DFT results

Within r2SCAN+rVV10, BiAs2Te3I3 (space group C2/m, #12) is found to have a density of 6.11 g/cm³, an energy above competing phases of 30 meV/atom and a cohesive energy of 2.48 eV/atom.

Within DFT (r2SCAN), FeMnMgAs2 (space group P-4m2, #115) is found to have a density of 4.55 g/cm³, an energy above competing phases of 101 meV/atom and a cohesive energy of 3.43 eV/atom.

AlMnO3 (space group Pna2_1, #33) was studied in DFT (r2SCAN), where its density equals 4.36 g/cm³, its energy above competing phases equals 52 meV/atom and its cohesive energy equals 5.71 eV/atom.

Cr2AsO6 (space group P312, #149) was studied in DFT (r2SCAN), where its density equals 5.38 g/cm³, its cohesive energy equals 4.84 eV/atom and its states at Fermi level equals 0.368 per eV per atom.

Within DFT (PBE), Mg2B2O5 (space group P-1, #2) is found to have a density of 2.82 g/cm³, an energy above competing phases of -18 meV/atom and a cohesive energy of 6.08 eV/atom. In the lab, it shows a density of 2.92 g/cm³ (triclinic).

Within DFT (r2SCAN), CsZn4SbP2 (space group R-3m) is found to have a density of 5.09 g/cm³, an energy above competing phases of 50 meV/atom, a cohesive energy of 2.30 eV/atom and a states at Fermi level of 0.075 per eV per atom.

PdCs2TeO5 (space group Pm, #6) was studied in DFT (PBE), where its density equals 4.31 g/cm³, its energy above competing phases equals -9 meV/atom and its cohesive energy equals 3.77 eV/atom.

Within DFT (PBE), AlCuTi (space group Cmcm, #63) is found to have a density of 5.21 g/cm³, a cohesive energy of 4.41 eV/atom and a states at Fermi level of 0.63 per eV per atom.

Ta11W3Pt2Se2 (space group P4mm) was studied in r2SCAN+rVV10, where its density equals 16.29 g/cm³, its energy above competing phases equals 50 meV/atom, its cohesive energy equals 7.84 eV/atom and its states at Fermi level equals 0.54 per eV per atom.

Within r2SCAN+rVV10, InCd2LiSe4 (space group I-42m, #121) is found to have a density of 5.07 g/cm³ and a cohesive energy of 3.09 eV/atom.

Within DFT (r2SCAN), RhBiO4 (space group I4_1md, #109) is found to have a density of 8.45 g/cm³, an energy above competing phases of 118 meV/atom, a cohesive energy of 4.11 eV/atom and a states at Fermi level of 0.34 per eV per atom.

Mn2TlSbTe (space group Cmcm) was studied in DFT (r2SCAN), where its density equals 6.57 g/cm³, its energy above competing phases equals 10 meV/atom and its cohesive energy equals 3.01 eV/atom.

Within DFT (r2SCAN), OsRb2O3 (space group P6_3/m, #176) is found to have a density of 4.68 g/cm³ and a cohesive energy of 4.45 eV/atom.

Within DFT (r2SCAN), Mg2InO5B (space group P2/m, #10) is found to have a density of 4.51 g/cm³ and a cohesive energy of 5.50 eV/atom.

ZrBr (space group P3m1, #156) was studied in r2SCAN+rVV10, where its density equals 5.71 g/cm³, its energy above competing phases equals 51 meV/atom, its cohesive energy equals 4.86 eV/atom and its states at Fermi level equals 0.44 per eV per atom.

Cs2LiInBi2 (space group Ibam) was studied in DFT (PBE), where its density equals 5.49 g/cm³ and its cohesive energy equals 2.17 eV/atom.

τ-AlMn (space group P4/mmm, #123) was studied in DFT (r2SCAN), where its density equals 4.90 g/cm³, its cohesive energy equals 3.73 eV/atom and its states at Fermi level equals 0.362 per eV per atom. When AlMn (τ (L1_0), P4/mmm) is measured, the density is 5.2 g/cm³.

LiBe3CrS5 (space group P3m1) was studied in DFT (PBE), where its density equals 2.73 g/cm³, its energy above competing phases equals 14 meV/atom and its cohesive energy equals 4.26 eV/atom.

GdAuPb (space group F-43m) was studied in DFT (r2SCAN), where its density equals 11.65 g/cm³, its cohesive energy equals 4.21 eV/atom and its states at Fermi level equals 0.02 per eV per atom.

Within r2SCAN+rVV10, ZnK3H5 (space group I4/mcm, #140) is found to have a density of 2.07 g/cm³, an energy above competing phases of -2 meV/atom and a cohesive energy of 2.12 eV/atom.

NaCuF3 (space group Ibam) was studied in DFT (r2SCAN), where its density equals 3.97 g/cm³, its energy above competing phases equals 28 meV/atom and its cohesive energy equals 3.81 eV/atom.

OsNb4N3H2 (space group P63/mmc) (no spin) was studied in DFT (r2SCAN), where its density equals 10.01 g/cm³, its cohesive energy equals 6.10 eV/atom and its states at Fermi level equals 0.09 per eV per atom.

YMg2F7 (space group P-31m) was studied in DFT (r2SCAN), where its density equals 4.03 g/cm³, its energy above competing phases equals 186 meV/atom and its cohesive energy equals 5.28 eV/atom.

NiNaO2 (space group Cc, #9) was studied in r2SCAN+U, where its density equals 4.79 g/cm³ and its energy above competing phases equals 39 meV/atom. In the lab, NiNaO2 (monoclinic low-temperature form, C2/m) shows a density of 4.72 g/cm³.